Simulation summary

- tetragonal Y-Mg-Ni compound YMg₈Ni₄ (space group #139): r2SCAN spectral reflectance R(λ) at 450 nm 64 %, spectral reflectance R(λ) at 550 nm 57 %, spectral reflectance R(λ) at 633 nm 55 %, spectral reflectance R(λ) at 650 nm 57 %
- rhombohedral Ca₂ClCuO₂ (space group #166): r2SCAN average Ca Bader charge 1.57 e, average Cu Bader charge 0.46 e, average O Bader charge -1.37 e, average Cl Bader charge -0.84 e
- CaPtSi2 (space group Cmcm): r2SCAN smallest silicon–silicon separation d_min 2.35 Å, shortest Pt–Si bond length 2.39 Å, shortest Ca–Si bond length 2.96 Å
- YCoP (space group P63/mmc): r2SCAN Y-4d N(EF) per eV per Y atom 0.38, Co-3d N(EF) per eV per Co atom 0.75, P-3p N(EF) per eV per P atom 0.21
- hexagonal Tl₂ThF₆ (thallium thorium fluoride) (space group #189): r2SCAN energy separation between the two highest valence bands 0.00 eV
- orthorhombic Ir-In-Sn compound IrIn₂Sn (space group #63): r2SCAN real part of the dielectric function at 633 nm 0.41, ε2 at 633 nm 26
- tetragonal Y-Pt-Al compound YPt₆Al (space group #123): r2SCAN (remark: metallic, and in good metals electrons carry most of the heat) B/G ratio 2.91, longitudinal sound velocity 4.29 km/s, transverse elastic wave velocity vt 2.08 km/s, average sound speed v_avg 2.34 km/s, Debye temperature TD 276 K, minimum lattice thermal conductivity κ_min 0.74 W/(m K)
- orthorhombic V-W-Al compound V₆W₅Al (space group #71): r2SCAN real part of the dielectric function at 633 nm -3.3, ε2 at 633 nm 26